Simulation summary

CsSi in I41/acd (+1.5% biaxial strain in the (100) plane) was studied in PBE, where its electron effective mass m* equals 0.47 m_0.
Within GLLB-SC, cubic perovskite RbPbCl3 in Pm-3m (at 2 GPa) is found to have an electron effective mass m* of 0.27 m_0.
Within PBE+D4, ordered In₀.₂₅Ga₀.₅Al₀.₂₅Se in P3m1 (+1% equibiaxial strain in (0001)) is found to have an electron effective mass m* of 0.11 m_0.
Within PBEsol, TaNbO₅ in P2₁/m (-4.5% equibiaxial strain in (001)) is found to have an electron effective mass m* of 0.38 m_0.
Within AM05, GeSi₅ in Pmma (remark: doubtful) is found to have an electron effective mass m* of 0.26 m_0.
Within PBE, orthorhombic CsPbBr₃ (+1% [100] uniaxial strain) (remark: doubtful: the result may have an error that comes from the set-up or the analysis) is found to have an electron effective mass m* of 0.68 m_0.
Within PBE+D3(BJ), In₃P₂As in Imm2 is found to have an electron effective mass m* of 0.03 m_0.
PbGeSi₂O₈ in P3m1 was studied in PBEsol, where its electron effective mass m* equals 0.58 m_0.
Within r2SCAN, In2Ga3AlP6 in P3m1 is found to have an electron effective mass m* of 0.13 m_0.
Within rev-vdW-DF2, ScGe2SbTe5 in P3m1 (remark: doubtful) is found to have an electron effective mass m* of 0.25 m_0.
ordered InSe₀.₅S₀.₅ in P6̄m2 was studied in r2SCAN+D4, where its electron effective mass m* equals 0.16 m_0.
monoclinic NaOH in P2₁/m (+2% equibiaxial strain in (001)) was studied in PBE+D4, where its electron effective mass m* equals 0.47 m_0.
KNaSe in P4/nmm (on the lattice of NaAgSe) was studied in PBEsol, where its electron effective mass m* equals 0.31 m_0.
Hf3TiO8 in Amm2 (on the lattice of Hf3ZrO8) was studied in PBEsol (remark: doubtful), where its electron effective mass m* equals 2.58 m_0.
Experiment gives SiO2 (amorphous) an electron mass of 0.5 m_e (film, tunnelling effective mass, thermally grown thin oxide, Fowler-Nordheim tunnelling). Within PBE, SiO₂ in Pna2₁ is found to have an electron effective mass m* of 0.55 m_0.
GaSBr in Pmmn was studied in vdW-DF-cx, where its electron effective mass m* equals 0.56 m_0.
ordered GeS₀.₅Se₁.₅ in C2 (-1.2% equibiaxial strain in (001)) was studied in PBEsol, where its electron effective mass m* equals 0.52 m_0.
Within PBE, ordered Hf₀.₅Zr₀.₅SiO₄ in I4̄ (-1% [001] uniaxial strain) (remark: doubtful) is found to have an electron effective mass m* of 9.33 m_0.
BaHg₂Si₂Se₇ in Pc was studied in PBE, where its electron effective mass m* equals 0.29 m_0.
Within LDA, LuAgH₂F₂ in R3m (remark: doubtful) is found to have an electron effective mass m* of 0.49 m_0.
Within PBEsol, Ba₃SrTa₂O₉ in P6₃/mmc (-2.4% biaxial strain parallel to (101̄0), zero out-of-plane strain) is found to have an electron effective mass m* of 1.20 m_0.
Within LDA+U, VBr₂ in P3̄m1 (remark: not the ground state) is found to have an electron effective mass m* of 1.15 m_0.
Ga5AlAs6 in Cm (+1.6% uniaxial strain along [001]) was studied in LDA (remark: doubtful: the gap is so narrow that the bands may be inverted), where its electron effective mass m* equals 0.02 m_0.
Within GLLB-SC, WMoSe4 in P-6m2 (-1% biaxial strain in the (0001) plane) is found to have an electron effective mass m* of 0.47 m_0.